DFT results

Q: What does r2SCAN give for La<sub>3</sub>Ir<sub>2</sub> in P-3m1, No. 164?
A: The bare Drude plasma energy is 3.83 eV, the minimum Drude plasma frequency over polarization directions is 3.61 eV, the energy of the lowest plasmon mode is 11.64 eV, the total solar absorptance of an opaque surface is 49 %, the luminous transmittance of a 10 nm thick film is 26 % and the bandwidth of hyperbolic dispersion is 0.00 eV.

Task: estimate the r2SCAN result for BaMg<sub>2</sub>Ag<sub>4</sub>Al in R-3m, No. 166.
Answer: bare Drude plasma energy 5.09 eV, minimum Drude plasma frequency over polarization directions 3.70 eV, energy of the lowest plasmon mode 8.13 eV, −ε′/ε″ (633 nm) 0.51, total solar absorptance of an opaque surface 29 % and luminous transmittance of a 10 nm thick film 27 %